Task: estimate the DFT (r2SCAN) result for BeCdP₄Si₂ (space group I-4, No. 82).
Answer: static εr 11

Q: What does DFT (r2SCAN) give for Cu2SiS3 (space group Cmc21)?
A: The static εr is 10.

Task: estimate the DFT (r2SCAN) result for LiZnAsO4·H2O (space group Pna21).
Answer: static εr 7

Task: estimate the DFT (r2SCAN) result for Ag2BeGeO4 (space group I-4).
Answer: static εr 10

Task: estimate the DFT (r2SCAN) result for Ba₂NdO₆Sb (space group R-3, No. 148).
Answer: static εr 22

Task: estimate the DFT (r2SCAN) result for KNa₃O₅W (space group C2/m, No. 12).
Answer: static εr 8

Q: What does r2SCAN and HSE06 give for CrCuS₃Sr (space group P2₁/m, No. 11)?
A: The static εr is 13.

Task: estimate the r2SCAN+U and HSE06 result for F₇MnY (space group P2₁/c, No. 14).
Answer: static εr 8

Task: estimate the r2SCAN and HSE06 result for Cu₃GeO₁₀P₂ (space group P2₁/m, No. 11).
Answer: static εr 8

Task: estimate the DFT (r2SCAN) result for AlCuSTe (space group Cc, No. 9).
Answer: static εr 9

Q: What does r2SCAN+U and HSE06 give for kukharenkoite-(Ce) (Ba₂C₃CeFO₉)?
A: The static εr is 10.

Q: What does DFT (r2SCAN) give for KCd4P3 (space group R-3m)?
A: The static εr is 27.